{"compound": "LaLuY2O6", "space_group": "Pm", "system": "+1% uniaxial strain along [100], other dimensions held", "method": "r2SCAN", "mean nearest-neighbour distance [Å]": 2.263, "d_min(Y–first shell) [Å]": 2.175, "longest Y–neighbour distance in the first coordination sphere [Å]": 2.563}
{"compound": "magnesium indium aluminum telluride MgInAlTe4", "space_group": "I-4", "system": "+1% uniaxial strain along [100]", "method": "r2SCAN", "E(ε) − E(0) [meV per atom]": 0.269, "σ (uniaxial, tension positive) [GPa]": 0.256}
{"compound": "barium stannate", "space_group": "Cmcm", "method": "PBEsol", "mean high-frequency relative permittivity": 4.729, "isotropically averaged refractive index n(λ → ∞)": 2.175, "experiment": "BaSnO3 (Pm-3m): electronic permittivity 3.3 (single crystal, 298 K, flux-grown), refractive index 2.07 (single crystal, at 800 nm, melt-grown, ellipsometry)"}
{"compound": "intermetallic Ta5Nb2", "space_group": "R-3m", "method": "PBEsol", "intrinsic resistivity at 300 K [uOhm cm]": 17}